Simulation summary

Q: What does LDA give for Be2SeS (P-4m2) (remark: doubtful: it includes the strain energy of another functional's geometry)?
A: The energy of mixing ΔE_mix (reference states: BeSe and BeS, both in space group F-43m) is 11.81 meV/atom.